DFT results

Crystal; Symmetry; Case; Functional; Result
RuIr₂Zn; P6₃/mmc; spin polarization neglected; GGA-PBE; cell volume per atom 14.2 A^3/atom
TaOs2; I4/mmm; -; GGA-PBE; magnetic moment per atom 0.00 μB per atom
Mg₃UN₄; I4/mmm; -; r2SCAN meta-GGA; compression modulus 163 GPa
CoOF; Pmmn; -; r2SCAN+U+rVV10; cell volume per atom 10.6 A^3/atom
Na₂ZnS₂; Ibam; -; r2SCAN meta-GGA; theoretical E_gap 3.10 eV
Ti₄Fe₃Rh; Im3̄m; -; GGA-PBE; "maximum on-site magnetic moment 0.38 μ_B; μ0M 0.05 T; absolute value of the spin polarization at EF 45 %; ferromagnetic stabilization energy relative to the lowest competing magnetic order 2 meV per magnetic atom"
xenotime-type EuAsO₄; -; U: 5, valence: 3; r2SCAN+U, with Eu³⁺ and U = 5 eV; "uppermost filled 4f level position calculated with r2SCAN + Hubbard U -3.3 eV; lowest empty 4f level in r2SCAN+U 2.5 eV"
KMnO₂; I4̄2d; -; r2SCAN meta-GGA; ΔHf -1.88 eV atom⁻¹
CsTaF₆; Fm3̄m; -; r2SCAN meta-GGA; energy relative to the most stable decomposition products 34 meV/atom
ThXeO₄F₄; F4̄3m; -; DD-r2SCANH with spin-orbit coupling; theoretical E_gap 7.07 eV
Ca₂ScCAs; Pnma; -; r2SCAN+rVV10; ΔHf -0.77 eV atom⁻¹
Na5Co3Mn2O10; C2/m; -; r2SCAN+U; cell volume per atom 10.2 A^3/atom